DFT results

amorphous Ga-Zn oxide (Ga:Zn = 1:1), O atom (bonded to 2 Ga and 2 Zn; 3.00 Å from the defect) at an O vacancy holding one H (charge +1; as H on metal; the missing O was bonded to 1 Ga and 2 Zn; nearest metals Zn at 2.0 Å, Ga at 2.1 Å, Zn at 2.3 Å, Ga at 2.9 Å and Ga at 3.2 Å); HSE06 on r2SCAN geometries (remark: such values missed their lab check; a learned potential made the glass); ¹⁷O quadrupole coupling constant (C_Q) -3.97 MHz
ordered Hf₀.₅Zr₀.₅O₂ (space group Pc, #7), substitutional aluminum impurity at the zirconium site next to a substitutional yttrium impurity at the hafnium site, polar orthorhombic phase, Hf and Zr in alternate (001) planes, charge -1, spin 1/2, about C1 symmetry, nucleus: O with 1 Al at 1.92 Å, 1 Zr at 2.40 Å and 1 Y at 2.43 Å, with the most spin; HSE06 (remark: this charge is never the stable one); l = 1 component of the spin population in the atom's PAW sphere 0.666 electrons